Simulation summary

| Crystal | Case | Theory | Remark | gas-phase electronic contribution to ΔG‡ at 25 °C [kJ mol⁻¹] | Continuum solvation correction ΔΔG_solv to the free-energy barrier at 25 °C [kJ mol⁻¹] | Zero-point energy contribution to the Gibbs free energy of activation at 25 °C [kJ mol⁻¹] | Thermal enthalpy contribution to the Gibbs free energy of activation at 25 °C [kJ mol⁻¹] | Activation entropy term −TΔS‡ at 25 °C [kJ mol⁻¹] |
|---|---|---|---|---|---|---|---|---|
| B-O bond breaking by aqueous HF etchant in a B(OH)2-OSi(OH)3 cluster model of BSG (borosilicate glass) | etchant 1 mol dm⁻³, 1 additional explicit solvent water, associative mechanism | ωB97M-V/SMD//B3LYP-D4 | this method missed its lab check | 9.4 | -0.5 | 9.9 | -2.9 | 50.6 |
| Si-N bond-breaking reaction in wet etching of silicon nitride (modeled as a Si(NHSiH3)2(NH2)-NH2 cluster) by aqueous OH⁻ with N(CH3)4⁺ | with 3 extra water molecules treated explicitly, 1 mol L⁻¹ preassembled etchant, via an associative pathway | ωB97M-V/SMD//B3LYP-D4 | this method missed its lab check; ωB97M-V's Si-N barriers are far below those from measured etch rates | -40.3 | 21.3 | 10.3 | -1.8 | 60.6 |